the gas-phase reaction Ge(NMe2)(OiPr)3 → Ge(NMe2)(OiPr)2 + OiPr was studied in a collision-limit estimate on CCSD(T)//PBE0-D3(BJ) (remark: not checked against measurements), where its log10 of an upper bound on the high-pressure rate constant in s⁻¹ at 200 °C equals -23.5, its log10 of an upper bound on the high-pressure rate constant in s⁻¹ at 300 °C equals -15.8 and its log10 of an upper bound on the high-pressure rate constant in s⁻¹ at 400 °C equals -10.3. An ordered monolayer of the sulfonic acid C10H5F17O3S (R-SO3H → RSO3* + H*, R = 1H,1H,2H,2H-perfluorodecyl, H* on a surface anion) on bare monoclinic HfO2(-111) (3.44 molecules per nm², 3 per cell) was studied in r2SCAN+rVV10 on rev-vdW-DF2 geometries (remark: this kind of calculation missed its lab check; such changes were mostly too negative), where its ΔWF upon coating (vacuum-level offset, band bending not included) equals 0.49 eV.